DFT results

Formula	Symmetry	Case	Functional	Remark	Result
bare Ir(111)	-	ordered monolayer of the thiol C11H25NS (R-SH → RS* + ½ H2, R = 11-aminoundecyl), 5.24 molecules per nm², 1 per cell	rev-vdW-DF2	this kind of calculation missed its lab check	film thickness from the topmost atom of the uncoated substrate to the topmost atom of the monolayer, ignoring hydrogen 17.1 Å
Si-O bond-breaking step in the wet etch of Si(CH₃)₂(OH)-OSi(OH)₃ (low-k organosilicate glass cluster model) by aqueous HF with HCl	-	explicit solvation by 3 extra waters, 1 molar etchant in preassociated form, associative channel	r2SCAN-D4/SMD//B3LYP-D4	this method missed its lab check	overall free-energy barrier ΔG‡ (25 °C, largest climb from the reactants or any earlier minimum) 54.1 kJ/mol; log10 k (Eyring, per bond, k in s⁻¹, 25 °C, 1 M preassociated etchant) 3.3
indium zinc oxide (amorphous, 1 In per 2 Zn)	-	O atom (bonded to 4 Zn; 2.56 Å from the defect) at interstitial H (charge -1; as H on metal; nearest metals Zn at 1.6 Å, In at 2.2 Å, Zn at 2.4 Å, Zn at 3.1 Å and In at 3.3 Å)	LAK on r2SCAN geometries	such values missed their lab check; a learned potential made the glass; usually not the lowest form at this charge	¹⁷O quadrupolar coupling constant C_Q -1.92 MHz
Si	-	Ruᵢ, neutral defect with 2 unpaired electrons	HSE06 (partly with r2SCAN force constants) + T-matrix and Boltzmann transport	the same calculation in r2SCAN missed its lab check; leaves out scattering by the defect's spin or reorientation; from a small supercell, whose images affect the defect strongly	300 K lattice thermal conductivity at a defect density of 1E17 cm-3 173 W m-1 K-1; lattice thermal conductivity κL (300 K, 1e18 defects/cm³) 166 W m-1 K-1; lattice thermal conductivity at 300 K for a defect concentration of 1 × 10¹⁹ cm⁻³ 135 W m-1 K-1; kph (300 K, defect conc. 1e20 cm⁻³) 72.7 W m-1 K-1
α-cristobalite SiO2(101) with 4.9 NH2 per nm²	-	C atom (in C4H10AlO; bonded to H, O and 2 C) of the adsorbed product of the step N-H* + AlMe2(OiPr) → N-AlMe(OiPr)* + CH4, coverage 0.61 per nm²	r2SCAN+rVV10	one of several forms of this termination; the surface is metastable, as it has a lower form; the product may have lower forms	d(C–H) 1.10 Å; d(C–O) 1.42 Å; C–C bond length 1.52 Å; height along the surface normal, measured from the adsorbate-free slab's topmost heavy atom 2.3 Å
Al₄Sb₃As	P4̄3m, cubic	Bᵢ, alloy with ordered site occupancies	HSE06	-	shortest B–Al bond length, q = +1 2.00 Å; shortest B–Al bond length, q = 0 2.04 Å; shortest B–As bond length, q = -1 1.98 Å
BaZrO₃ perovskite (2 Na_Ba + 1 O vacancy per 8 f.u.)	-	lowest-energy configuration found, zero stress, Pmm2, pseudocubic axes a ≤ b ≤ c	PBEsol on r2SCAN+rVV10 geometries	not checked against measurements	average zirconium Born charge along a 6.01 e; avg. Zr Born effective charge (BEC, bb component) 6.05 e; avg. Zr Born effective charge (BEC, cc component) 5.54 e; average oxygen Born charge along a -2.87 e; avg. O Born effective charge (BEC, bb component) -2.90 e; avg. O Born effective charge (BEC, cc component) -2.75 e
Al(CH₃)₃ surface species on the mixed Al–Sc termination of Al₃Sc(111) with cyclopentadienyl (Cp) preadsorbed at an areal density of 3.0 nm⁻²	-	supercell area of 2.03 nm²	rev-vdW-DF2	the surface itself rearranges; may include a further rebuilding of the surface	longest Al–C bond in the adsorbed species 1.98 Å
surface reaction SiH₂Br(a) → SiH₂(a) + Br(a) on the Si termination of HfSi(210) (unit cell axes b < c < a)	-	-	harmonic transition-state theory on r2SCAN+rVV10//rev-vdW-DF2	the same calculation in rev-vdW-DF2 missed its lab check on barriers	log10(kf/s⁻¹) at 200 °C 9.0; log10(kf/s⁻¹) at 300 °C 9.6; log10(kf/s⁻¹) at 400 °C 10.0; log10 of the reverse rate constant in s⁻¹ at 300 °C, per site at unit coverages 6.3
gallium zinc oxide (amorphous, 1 Ga per 2 Zn)	-	O atom (bonded to 2 Ga and 1 Zn; 3.25 Å from the defect) at an O vacancy with one H 3.9 Å away (charge -1; as H on metal; the missing O was bonded to 4 Zn; the metals nearest to the vacant site are Zn at 1.6 Å, Zn at 1.8 Å, Zn at 1.9 Å, Zn at 2.1 Å and Zn at 2.9 Å)	r2SCAN	such values missed their lab check; a learned potential made the glass; it may ionize in a larger cell; metals trap two of the electrons, and in HSE06 such forms are almost never as stable as charge +1	¹⁷O quadrupolar coupling constant C_Q 5.18 MHz; asymmetry ηQ of the quadrupole coupling tensor 0.25
aminated m-HfO₂(001) with 3.8 bridging NH₂/nm² and 3.8 bridging OH/nm²	-	Cl atom (bonded to Hf; one of 2 alike) of intact adsorbed HfCl4, coverage 0.95 × 10¹⁴ cm⁻²	r2SCAN+rVV10	the surface is metastable, as it has a lower form	d(Cl–Hf) 2.36 Å; height along the surface normal, measured from the adsorbate-free slab's topmost heavy atom 3.2 Å
Si₂Cl₆ adsorbed on the bare (0001) facet of Ti	-	adsorbed without dissociation, 0.84/nm²	r2SCAN+rVV10	the slab's magnetism is unchecked; the slab's magnetism is probably much exaggerated; at best metastable, as a reacted form is lower in r2SCAN+rVV10	shortest interfacial Cl-Ti bond, adsorbate Cl to substrate Ti 2.90 Å; largest change in d(Si–Cl) from the free to the adsorbed molecule 0.023 Å; largest Si-Si bond length change, adsorbed minus free molecule 0.001 Å
4H-SiC	-	S_C–S_C pair, 4H polytype, charge +1, spin 1/2, on the hexagonal site of C and the quasi-cubic site of C, about Cs symmetry, nucleus: C with 4 Si at 1.84 to 1.89 Å, 1.86 Å from the atom with the most spin, mean of 2 alike	DD-PBE0 on HSE06 geometries	-	isotropic HFCC for ¹³C 24.8 MHz; dipolar ¹³C hyperfine coupling constant T (A∥ = a_iso + 2T) 1.40 MHz; local spin population from Voronoi analysis 0.026 electrons
amorphous In-Ga-Zn oxide (In:Ga:Zn = 3:2:1)	-	O atom (neighbours Ga at 1.95 Å (which has 4 O), Zn at 2.04 Å (4 O), In at 2.20 Å (5 O), In at 2.29 Å (7 O); 2.91 Å from the defect) at an O vacancy holding one H (charge -1; as H on metal; the missing O was bonded to 1 In, 1 Ga and 2 Zn; nearest metals Ga at 1.8 Å, Zn at 1.8 Å, In at 2.4 Å, Zn at 2.4 Å and Ga at 2.6 Å)	LAK ΔSCF on r2SCAN geometries	not checked against measurements; a learned potential made the glass; it may ionize in a larger cell; metals trap two of the electrons, and in HSE06 such forms are almost never as stable as charge +1; without the cell's charged background, about 0.2 eV higher per unit of positive charge	O 1s BE shift vs. mean O BE of the defect-free film 0.05 eV
Si–O bond cleavage in water of the SiON model cluster Si(NH₂)(OH)₂–OSiH₃ by HF₂⁻ accompanied by NH₄⁺	-	extra explicit H2O: 3, etchant: 1 mol/L, preassociated, mechanism: associative, path: alternative to lowest found	PBE0-D3(BJ)/SMD//B3LYP-D4	this method missed its lab check; the vibrations don't confirm a saddle	overall free-energy barrier ΔG‡ (25 °C, largest climb from the reactants or any earlier minimum) 71.8 kJ/mol
sphalerite-structure AlN:(Li,Si) with 8.33 at.% Li and 16.7 at.% Si relative to all cations	-	zero stress, one Al₃₆Si₈Li₄N₄₈ special quasirandom structure (SQS)	r2SCAN+rVV10	-	mean Al charge state from Bader partitioning, positive for electron loss 2.49 e; mean Li charge state from Bader partitioning, positive for electron loss 0.87 e; mean Si charge state from Bader partitioning, positive for electron loss 3.14 e; mean N charge state from Bader partitioning, positive for electron loss -2.46 e
In-Ga-Zn oxide (amorphous, 2:1:2 metal atomic ratio)	-	Zn atom (bonded to 4 O at 1.94 to 2.05 Å) (the lower in coupling of 2 such), no defects, quench #5	r2SCAN	such values missed their lab check; a learned potential made the glass	QCC C_Q for Zn-67 13.5 MHz; asymmetry ηQ of the quadrupole coupling tensor 0.63
cubic Y2O3	Ia-3	Zr on Y's site, on the Y site with 6 O neighbours at a mean 2.28 Å, net spin 0 μB at charge +1 and 1 μB at charge 0, in a metastable form at charge +1	DD-r2SCAN	from an extrapolated curve; such barriers missed their lab check, and real ones can be far lower	classical barrier for electron capture at charge state +1 (configuration-coordinate diagram) 0.00 eV; Marcus barrier for electron capture in charge state +1 0.01 eV
Ni(CH₂CHCH₂)(CH₂CHCH)–H bond-breaking step Ni(CH₂CHCH₂)₂* → Ni(CH₂CHCH₂)(CH₂CHCH)* + H* on Ni-terminated δ-Ni₂Si(100) (b < a < c) with 4.8 I nm⁻² preadsorbed	-	supercell area of 1.05 nm²	optB88-vdW//rev-vdW-DF2	the same calculation in rev-vdW-DF2 missed its lab check on clean surfaces' barriers; close to its periodic image, so may depend on the cell's size	intrinsic activation energy of the surface step, from the adsorbed reactant 1.09 eV
antipolar orthorhombic (Pbca) Hf0.5Zr0.5O2 with Sn on 6.25% of the cation sites	-	clamped to the polar phase's (111) plane at +2% biaxial strain, in its own lowest orientation, one quasi-random Hf15Zr15Sn2O64 cell	PBEsol	not checked against measurements	energy relative to the polar orthorhombic Pca2_1 film 2.9 meV per formula unit
In-Ga-Zn oxide (amorphous, 10:1:1 metal atomic ratio)	-	In atom (neighbours O at 2.11, 2.13, 2.16 and 2.22 Å; nearest metal In at 3.13 Å; 1.75 Å from the defect) with the most spin in its sphere at an O vacancy (charge +1; the missing O was bonded to 2 In and 1 Ga; nearest metals In at 1.8 Å, In at 2.2 Å, Ga at 2.8 Å, In at 3.2 Å and In at 3.5 Å)	LAK on r2SCAN geometries	a learned potential made the glass; it may ionize in a larger cell; this form is never the stable one in HSE06	site-projected s spin magnetisation (PAW sphere) 0.150 electrons; l = 1 projected spin population in the atom's PAW augmentation sphere 0.095 electrons; local d spin magnetization in the PAW sphere -0.001 electrons
amorphous SiOₓ with x = 1.5 (modelled as Si44O66)	-	one HF molecule	transition-state theory on r2SCAN+rVV10	not checked against measurements; the glass is a bond-switching model; uncertain by an order of magnitude or more; a real film may be far more permeable; in some cells a lower path may be missing	decadic logarithm of the gas permeability coefficient in mol/(m s Pa), low-concentration limit, 200 °C, median of 5 model cells -16.4; decadic logarithm of the gas permeability coefficient in mol/(m s Pa), low-concentration limit, 400 °C, median of 5 model cells -16.0; decadic logarithm of the gas permeability coefficient in mol/(m s Pa), low-concentration limit, 900 °C, median of 5 model cells -15.5
alpha-Al₂O₃	-	C_O–Y_Al pair, charge +1, spin 1/2, about C1 symmetry, nucleus: O with 4 Al at 1.84 to 1.99 Å, 2.49 Å from the atom with the most spin	r2SCAN on HSE06 geometries	a lower, rearranged state exists; in a test radical the isotropic part was over 25% off the all-electron value	isotropic part of the ¹⁷O hyperfine tensor -25.7 MHz; ¹⁷O anisotropic hfi parameter (A∥ − a)/2 -10.8 MHz
baddeleyite (ZrO₂)	-	Pd_Zr, overall spin moment 0 μB when the defect charge is 0, 1 μB when it is -1	HSE06	-	total mass-weighted distortion ΔQ (0/-1) 1.97 amu^½ Å; maximum atomic displacement between charge states 0 and -1 0.24 Å